Calculated properties

1. cobalt distannide (CoSn2) (space group I4/mcm, No. 140), (100) surface, thickness t = 6.3 Å: r2SCAN meta-GGA density of states N(E) averaged over approximately E_F ± 0.2 eV 0.711 states/eV per atom
2. WIr3Co2, (110) film, about 8 Å thick (on the ordered crystal's own axes): BEEF-vdW density of states N(E) averaged over approximately E_F ± 0.2 eV 1.353 states/eV per atom, spin polarization near E_F -26.85 %, maximum atom-resolved spin moment 1.782 Bohr magnetons
3. Sn4Bi2P(10-11) surface (space group R-3m, No. 166), thickness t = 11.0 Å: r2SCAN meta-GGA density of states N(E) averaged over approximately E_F ± 0.2 eV 0.413 states/eV per atom
4. ScTi2Ga4(101) surface (space group I4/mmm, No. 139), thickness t = 16.6 Å: DFT-LDA density of states N(E) averaged over approximately E_F ± 0.2 eV 0.915 states/eV per atom
5. Fe4Co5(100) surface (space group I4/mmm, No. 139), thickness t = 8.4 Å: r2SCAN meta-GGA density of states N(E) averaged over approximately E_F ± 0.2 eV 0.547 states/eV per atom, spin polarization near E_F -53.64 %, maximum atom-resolved spin moment 3.218 Bohr magnetons
6. Sr6N2OF3(010) surface (space group C2/m, No. 12), thickness t = 11.1 Å: DFT (PBEsol) (remark: doubtful: the average over energy may be far from the value at the Fermi level itself, and can even change the other way) density of states N(E) averaged over approximately E_F ± 0.2 eV 0.188 states/eV per atom
7. Sr2Ir(110) surface (space group Fm-3m, No. 225), thickness t = 7.6 Å: DFT (PBEsol) density of states N(E) averaged over approximately E_F ± 0.2 eV 0.876 states/eV per atom
8. Ti4VGe3(100) surface (space group I4/mcm, No. 140), thickness t = 9.9 Å: DFT (PBEsol) density of states N(E) averaged over approximately E_F ± 0.2 eV 1.020 states/eV per atom, spin polarization near E_F 1.12 %, maximum atom-resolved spin moment 0.728 Bohr magnetons